Calculated properties

- NaLaHfSnO₆ in I4̄, uniaxial strain ∥ [110]: -0.8%: r²SCAN volume 13 Å³/atom